cubic Mn2CuTe4 (space group Fd-3m) was studied in r²SCAN, where its volume equals 25.8 Å³/atom.
Within r²SCAN, a neutral V_N center in orthorhombic Zr3N4 (zirconium(IV) nitride) (space group Cmcm) is found to have a change of the net moment by a vacancy of 0.53 μB.
Within r²SCAN, the (121) face of tetragonal Ti7HfCa8O24 (space group I4/m) is found to have a surface energy of 1.26 J/m2.
trigonal Sn4Na2O9 (space group P-3c1) was studied in a fit to the RPA's screening (on r2SCAN's bands), where its inverse range of the screening equals 1.38 Å⁻¹.
Within r²SCAN, rhombohedral BaSnO3 (barium stannate) (space group R-3) is found to have a shear modulus of 40 GPa and a Young's modulus of 106 GPa. In experiments on BaSnO3 (Pm-3m), the shear modulus is 99.9 GPa (ceramic, 298 K, 95% dense) and the Young's modulus is 244 GPa (ceramic, 298 K, 95% dense).
Within r2SCAN+U+rVV10, Cu2ZnO4 (space group I41/amd) is found to have a bulk modulus of 109 GPa.
The (111) surface of HgO2 (space group C2/m) was studied in r²SCAN (remark: perhaps lowered by a distortion), where its surface energy equals 0.52 J/m2.
Cd2P2O7 (space group P-1) was studied in HSE, where its theoretical band gap equals 4.82 eV.
monoclinic Bi2InK2 (space group C2/m) was studied in r2SCAN+rVV10, where its net moment equals 0.00 μB/atom.
Within NEVPT2, chalcopyrite SnMgAs2 (space group I-42d) is found to have an energy of Co²⁺'s ⁴T1(F) band of 0.887 eV and an energy of Co²⁺'s ⁴T1(P) band of 2.36 eV.
Within r²SCAN, hexagonal Ru3Ni3Ce2B4 (space group P6/mmm) is found to have a shear modulus of 104 GPa and a Young's modulus of 266 GPa.
Within RPBE, YPt2Ge (space group Pnma) is found to have an adsorption energy of H by RPBE of -0.35 eV, an adsorption energy of S by RPBE of -1.638 eV and an adsorption energy of H less that of S by RPBE of 1.29 eV.
MgIn2S4 (space group Fd-3m) was studied in r2SCAN+rVV10, where its bulk modulus equals 75 GPa.
Within GGA-PBEsol, YGa (space group Cmcm) is found to have a net moment of 0.00 μB/atom.
monoclinic InYS3 (space group P21/m) was studied in HSE06+D3, where its theoretical band gap equals 3.04 eV.
Within r²SCAN, rhombohedral TiNa2TeO6 (space group R3) is found to have a volume of 12.4 Å³/atom.